Simulation summary

Within unimolecular rate theory on CCSD(T)//PBE0-D3(BJ), gaseous CH3N(CH3)CH2CHCH2 (10 Pa in 100 Pa of N2) (remark: the same calculation in ωB97M-V missed its lab check on main-group rates; faster routes may be missing; the program warned about an electronic state) is found to have a log10(k_max / s⁻¹) for total one-step unimolecular decomposition at 100 °C, with k_max an upper bound of -18.2 and a log10(k_max / s⁻¹) for total one-step unimolecular decomposition at 400 °C, with k_max an upper bound of -1.4.